Relaxed structures from a DFT study of these cases:
- a Si dangling bond (backed by three C) with added NH2 near the interface of Al2O3 on 4H-SiC(0001)
- a Si dangling bond (backed by three C) near the interface of Al2O3 on 4H-SiC(0001)

They can include metastable forms and reference structures, such as a clean host or a free molecule. Learned potentials proposed many of the starting structures, and made any amorphous part.

A periodic cell (Al50C75H5NO81Si75), relaxed in HSE06:
287
Lattice="11.0974 0 0 -0.4268 11.0892 0 0.2194 0.2714 24.2736" pbc="T T T"
C 8.166 0.787 0.129
C 10.319 3.075 0.222
C 7.306 3.738 0.213
C 4.275 4.43 0.18
C 6.477 6.648 0.228
C 0.427 8.2 0.209
C 5.576 9.618 0.188
C 0.048 0.079 0.289
C 5.166 1.51 0.319
C 3.422 7.51 0.282
C 8.668 8.903 0.255
C 2.58 10.472 0.273
C 2.208 2.329 0.371
C 1.284 5.23 0.372
C 9.453 5.97 0.428
Si 6.475 0.256 0.809
Si 8.599 2.513 0.792
Si 5.6 3.262 0.845
Si 4.731 6.184 0.771
Si 6.885 8.392 0.796
Si 0.452 1.831 0.879
Si 7.723 5.441 0.904
Si 1.695 7.009 0.869
Si 3.912 9.203 0.908
Si 0.866 9.89 0.886
Si 8.991 10.671 0.857
Si 3.482 1.064 0.985
Si 2.628 4.048 1.002
Si 9.905 7.692 0.989
Si 10.699 4.733 1.055
C 6.463 0.289 2.725
C 8.594 2.515 2.722
C 5.597 3.263 2.749
C 4.73 6.218 2.707
C 6.9 8.431 2.714
C 3.468 1.052 2.828
C 0.485 1.796 2.773
C 2.612 4.019 2.847
C 7.726 5.464 2.788
C 1.745 6.961 2.774
C 9.875 7.699 2.842
C 3.885 9.199 2.78
C 0.91 9.917 2.776
C 9.016 10.659 2.754
C 10.712 4.735 2.884
Si 1.751 0.55 3.412
Si 9.863 1.295 3.387
Si 6.886 2.021 3.36
Si 3.908 2.783 3.431
Si 8.99 4.228 3.428
Si 6.013 4.99 3.386
Si 3.042 5.754 3.413
Si 8.155 7.197 3.405
Si 5.18 7.941 3.357
Si 2.182 8.684 3.409
Si 10.294 9.434 3.414
Si 7.31 10.154 3.375
Si 4.339 10.904 3.412
Si 0.905 3.504 3.455
Si 0.056 6.474 3.457
C 1.758 0.549 5.298
C 9.866 1.296 5.285
C 6.877 2.023 5.266
C 3.9 2.774 5.311
C 0.909 3.505 5.327
C 9.003 4.24 5.312
C 6.018 4.992 5.284
C 3.043 5.739 5.304
C 0.057 6.471 5.329
C 8.156 7.206 5.296
C 5.175 7.943 5.267
C 2.188 8.681 5.3
C 10.296 9.434 5.3
C 7.306 10.155 5.273
C 4.325 10.901 5.296
Si 6.458 0.299 5.909
Si 3.469 1.043 5.915
Si 0.478 1.777 5.923
Si 8.574 2.515 5.913
Si 5.611 3.266 5.912
Si 2.619 4.01 5.928
Si 10.718 4.742 5.931
Si 7.727 5.482 5.918
Si 4.75 6.226 5.921
Si 1.763 6.961 5.94
Si 9.865 7.707 5.923
Si 6.876 8.436 5.914
Si 3.898 9.174 5.917
Si 0.909 9.912 5.921
Si 9.007 10.659 5.909
C 6.449 0.295 7.795
C 3.47 1.044 7.795
C 0.482 1.775 7.802
C 8.567 2.516 7.796
C 5.615 3.27 7.799
C 2.62 4.007 7.811
C 10.721 4.744 7.807
C 7.74 5.488 7.8
C 4.752 6.226 7.811
C 1.763 6.952 7.824
C 9.867 7.709 7.8
C 6.873 8.435 7.801
C 3.892 9.175 7.811
C 0.915 9.902 7.801
C 9.004 10.658 7.791
Si 8.143 0.79 8.436
Si 5.181 1.54 8.415
Si 2.201 2.279 8.422
Si 10.277 3.011 8.393
Si 7.317 3.778 8.444
Si 4.332 4.497 8.431
Si 1.333 5.226 8.449
Si 9.444 5.99 8.438
Si 0.477 8.18 8.445
Si 8.578 8.932 8.432
Si 2.615 10.415 8.441
Si 10.722 11.123 8.406
Si 6.464 6.709 8.451
Si 3.468 7.452 8.452
Si 5.599 9.66 8.455
C 8.121 0.785 10.338
C 5.18 1.555 10.286
C 2.197 2.283 10.326
C 10.263 3 10.251
C 4.333 4.488 10.326
C 9.466 6.007 10.315
C 6.473 6.699 10.338
C 3.458 7.446 10.35
C 0.485 8.169 10.339
C 8.573 8.937 10.307
C 2.615 10.431 10.345
C 10.725 11.106 10.28
C 7.331 3.801 10.358
C 1.33 5.209 10.357
C 5.588 9.65 10.359
Si 0.452 1.758 10.773
Si 3.491 1.076 10.944
Si 8.566 2.512 10.884
Si 5.634 3.268 10.904
Si 2.629 4.006 10.932
Si 10.69 4.722 10.917
Si 4.767 6.22 10.938
Si 0.911 9.889 10.938
Si 9 10.651 10.908
Si 6.4 0.29 10.974
Si 7.797 5.541 11.028
Si 1.752 6.927 10.963
Si 9.86 7.734 10.963
Si 6.879 8.418 10.992
Si 3.877 9.171 10.954
H 4.738 6.191 12.428
N 0.286 1.814 12.485
O 10.594 4.577 12.508
O 9.082 10.711 12.537
O 6.147 0.325 12.593
O 3.618 1.191 12.625
O 8.49 2.487 12.552
O 5.645 3.206 12.577
O 2.784 4.031 12.618
O 1.819 6.888 12.626
O 9.749 7.912 12.614
O 6.919 8.264 12.587
O 3.733 9.268 12.607
O 0.894 9.722 12.583
H 0.243 2.813 12.696
O 8.047 5.69 12.662
H 1.092 1.451 12.985
Al 4.069 2.958 13.532
Al 4.227 10.851 13.476
Al 8.116 7.429 13.571
Al 9.688 1.183 13.652
Al 9.315 4.219 13.689
Al 2.018 8.523 13.657
Al 10.103 9.491 13.686
Al 6.951 2.4 13.764
Al 2.527 5.431 13.943
O 10.18 2.78 14.424
O 7.983 1.063 14.545
O 10.408 11.129 14.479
O 5.14 1.99 14.627
O 7.693 3.85 14.582
O 8.693 8.884 14.625
O 2.727 10.158 14.605
O 3.92 4.413 14.724
O 2.858 7.098 14.718
O 0.487 8.876 14.781
O 1.913 1.625 14.916
Al 1.024 10.972 14.925
O 1.237 4.563 14.986
O 9.72 5.411 15.012
Al 0.658 2.812 15.191
O 7.536 6.856 15.242
O 5.142 10.532 15.154
Al 7.894 5.19 15.738
Al 6.729 11.225 15.741
Al 0.092 5.536 15.972
Al 3.824 9.637 16.072
Al 4.766 1.365 16.228
Al 8.128 8.396 16.228
Al 4.425 4.394 16.416
Al 2.826 7.179 16.476
O 0.955 6.924 16.598
Al 0.359 8.642 16.615
O 0.56 10.651 16.677
O 10.998 2.395 16.773
O 6.211 4.404 16.772
O 4.524 8.02 16.82
O 6.424 1.411 16.874
O 2.309 8.896 16.853
O 7.367 10.04 16.884
O 3.47 11.136 17.042
O 4.048 2.766 17.121
O 9.691 8.465 17.165
O 8.874 5.077 17.3
O 3.231 5.543 17.255
Al 0.235 0.915 17.616
O 0.311 4.75 17.638
Al 6.847 2.968 17.694
O 7.287 7.459 17.723
Al 10.029 3.585 17.803
Al 1.931 10.433 17.877
O 8.52 2.647 18.117
Al 5.621 7.791 18.202
O 1.846 1.075 18.419
Al 1.863 5.17 18.407
Al 8.638 6.484 18.359
Al 3.275 2.103 18.564
O 0.578 9.055 18.646
O 9.644 11.242 18.589
Al 7.131 10.325 18.675
O 5.551 9.491 18.885
Al 9.895 9.058 18.996
O 2.358 3.548 19.181
O 10.593 2.666 19.315
Al 9.136 1.482 19.432
O 6.153 3.467 19.362
O 9.815 7.235 19.426
O 2.713 9.971 19.357
O 4.597 1.189 19.483
O 5.358 6.465 19.514
O 7.36 0.818 19.559
O 8.185 9.307 19.617
O 1.693 6.429 19.683
Al 4.315 10.472 19.676
O 8.133 5.51 19.76
Al 6.474 5.122 19.944
Al 1.778 8.411 19.851
Al 1.01 2.843 20.132
Al 5.917 2.052 20.453
O 3.364 8.107 20.636
Al 9.429 6.289 20.927
O 10.201 9.689 20.971
O 1.508 1.372 21.065
Al 4.431 6.883 21.062
O 9.605 1.146 21.226
O 0.7 4.186 21.211
Al 1.514 5.816 21.432
Al 8.506 9.187 21.416
O 4.507 10.316 21.44
Al 11.145 0.259 21.502
O 1.365 9.098 21.529
O 4.419 2.552 21.612
O 3.428 5.466 21.609
O 11.024 6.846 21.734
O 8.278 7.397 21.711
O 7.203 2.341 21.792
O 6.449 5.147 21.781
O 5.726 7.87 21.86
O 9.251 4.697 22.016
Al 3.024 9.327 22.049
O 7.256 10.354 21.978
Al 2.984 1.441 22.136
Al 8.245 0.937 22.392
Al 7.66 3.958 22.52
Al -0.015 8.533 22.529
Al 5.741 9.586 22.497
Al 3.942 4.061 22.624
Al 6.886 6.782 22.574
Al 10.845 4.225 22.742
O 2.762 10.963 23.049
O 3.537 8.063 23.148
O 9.348 9.136 23.133
O 0.385 0.315 23.152
O 2.611 2.814 23.192
O 1.229 5.272 23.233
H 5.361 1.775 23.499
H 9.724 6.29 23.614
